First-principles data

triclinic K3Ag3Os3I2Cl16 (space group P1), dopants close together by MACE-MPA-0 (machine-learned potential) → pair interaction energy (negative = attractive) 0.056 eV
monoclinic IrPt5Pd4Si5 (space group C2), dopants close together by MACE-MPA-0 (machine-learned potential) (remark: doubtful: the cells may differ in a second way, such as a distortion that only some of them made, so their differences needn't come from the stated change) → pair interaction energy (negative = attractive) -0.010 eV